Simulation summary

Compound, Case, Theory, Remark, Result
single absorbed water molecule in amorphous Ga₂O₃ (as H2O or 2 OH), "charge 0, as two hydroxyls, with O bonded to Ga at 1.88 Å, Ga at 1.95 Å, and O bonded to Ga at 1.99 Å, Ga at 2.03 Å", DFT-r2SCAN, a learned potential made the glass, "highest local vibrational mode frequency of the defect (harmonic, frozen host) 3780 cm^-1; average Bader charge of those O atoms -1.29 e"
substitutional F on the O site in amorphous In-Ga-O (In:Ga = 1:1), "Q = +1, fluoride ion, CN = 2, F–Ga/F–In distances 1.85/2.14 Å", DFT-r2SCAN, a learned potential made the glass, "highest local vibrational mode frequency of the defect (harmonic, frozen host) 485 cm^-1; atoms-in-molecules (AIM) charge on that fluorine atom -0.78 e"
substitutional F on the O site in amorphous In-Ga-O (In:Ga = 2:1), "charge state +1, fluoride ion, bond lengths F–Ga 2.10 Å, F–In 2.17 and 2.21 Å", DFT-r2SCAN, a learned potential made the glass, "highest local vibrational mode frequency of the defect (harmonic, frozen host) 393 cm^-1; atoms-in-molecules (AIM) charge on that fluorine atom -0.81 e"
F on O's site in amorphous In-Ga-Zn oxide (In:Ga:Zn = 2:1:1), "charge -1, as a fluoride ion, with two electrons trapped near it, with F bonded to Ga at 1.94 Å, In at 2.14 Å", DFT-r2SCAN, a learned potential made the glass; in a larger cell the conduction band may take its electrons, "highest local vibrational mode frequency of the defect (harmonic, frozen host) 457 cm^-1; atoms-in-molecules (AIM) charge on that fluorine atom -0.81 e"
substitutional N at the O site in amorphous InGaZnO₄ quenched at 3 K/ps, "charge state -1, nitride ion, bond lengths N–Ga 1.84 Å and N–Zn 1.92, 1.96 and 1.97 Å", DFT-r2SCAN, a learned potential made the glass, "highest local vibrational mode frequency of the defect (harmonic, frozen host) 740 cm^-1; atoms-in-molecules (AIM) charge on that nitrogen atom -1.56 e"
a-Ga-Zn-O (Ga:Zn = 1:1) containing an F_i defect, "charge state -1, fluoride ion, F–Zn bond lengths 1.95, 1.97 and 2.43 Å", DFT-r2SCAN, a learned potential made the glass, "highest local vibrational mode frequency of the defect (harmonic, frozen host) 467 cm^-1; atoms-in-molecules (AIM) charge on that fluorine atom -0.79 e"
substitutional N on the O site in amorphous Ga-Zn-O (Ga:Zn = 5:1), "charge -1, as a nitride ion, with N bonded to Ga at 1.84 Å, Ga at 1.87 Å, Zn at 1.95 Å, Ga at 2.03 Å", DFT-r2SCAN, a learned potential made the glass, "highest local vibrational mode frequency of the defect (harmonic, frozen host) 747 cm^-1; atoms-in-molecules (AIM) charge on that nitrogen atom -1.63 e"
F on O's site in amorphous In-Ga-Zn oxide (In:Ga:Zn = 3:2:1), "charge +1, as a fluoride ion, with F bonded to In at 2.19 Å, In at 2.31 Å, In at 2.41 Å", DFT-r2SCAN, a learned potential made the glass, "highest local vibrational mode frequency of the defect (harmonic, frozen host) 321 cm^-1; atoms-in-molecules (AIM) charge on that fluorine atom -0.79 e"